Calculated properties

1. Sr2ZnO3 (Pnma), (101) surface, ending in Zn over O: DFT-r2SCAN filled surface-state level above E_v 0.38 eV, lowest empty surface level below the bottom of the conduction band 0.31 eV, mean in-plane tensile surface stress 0.8 N/m
2. BaLaMgRuO₆ (I4̄), (100) facet, top layer 2 O, then BaLaMgRuO₂: DFT-r2SCAN filled surface-state level above E_v 0.10 eV, mean in-plane tensile surface stress 0.2 N/m
3. scheelite-type barium molybdate, (001) facet, top layer 2 O, then BaMo: DFT-r2SCAN filled surface-state level above E_v 0.10 eV, mean in-plane tensile surface stress 0.7 N/m
4. LiNbO2 (P63/mmc), (10-10) surface, ending in Nb (out of NbO2) over 2 O (out of NbO2) and 2 Li: DFT-r2SCAN filled surface-state level above E_v 0.33 eV, lowest empty surface level below the bottom of the conduction band 1.31 eV, mean in-plane tensile surface stress 2.4 N/m
5. ordered MgSe₀.₇₅S₀.₂₅ (Pmn2₁), (010) facet, top layer Mg₂SeS, then Mg₂Se₂: r²SCAN+rVV10 filled surface-state level above E_v 0.15 eV, mean in-plane tensile surface stress -0.1 N/m
6. BiInS₃ (Pnma), (103) facet, top layer BiS, then S, 3 S, InS and BiIn: r²SCAN+rVV10 filled surface-state level above E_v 0.18 eV, lowest empty surface level below the bottom of the conduction band 0.80 eV, mean in-plane tensile surface stress 0.2 N/m
7. calcium orthotellurate (P2₁/c), (010) facet, top layer O, then O and CaO: DFT-r2SCAN filled surface-state level above E_v 1.18 eV, lowest empty surface level below the bottom of the conduction band 1.26 eV, mean in-plane tensile surface stress 0.2 N/m
8. CsGdS2 (R-3m), (10-14) surface, ending in S over CsGd: r²SCAN+rVV10 filled surface-state level above E_v 0.11 eV, mean in-plane tensile surface stress 0.5 N/m
9. yttrium carbodiimide (R3̄c), (011̄2) facet, top layer N, then C: DFT-r2SCAN filled surface-state level above E_v 0.38 eV, mean in-plane tensile surface stress 0.0 N/m
10. beryllium hypophosphite (P4₁2₁2), (104) facet, top layer H, then H₄O: r²SCAN+rVV10 filled surface-state level above E_v 1.37 eV, lowest empty surface level below the bottom of the conduction band 0.53 eV, mean in-plane tensile surface stress -0.1 N/m
11. Pr₃WO₆(BO₃) (P6₃), (101̄0) facet, top layer 2 O, then O: DFT-r2SCAN (remark: 4f levels left out) filled surface-state level above E_v 0.93 eV, mean in-plane tensile surface stress 0.4 N/m
12. SrRh₂O₄ (Pmmn), (001) facet, top layer a half-occupied layer of O, then a half-occupied layer of Rh, Sr, a half-occupied layer of O and 4 O: DFT-r2SCAN filled surface-state level above E_v 0.83 eV, lowest empty surface level below the bottom of the conduction band 0.76 eV, mean in-plane tensile surface stress 1.2 N/m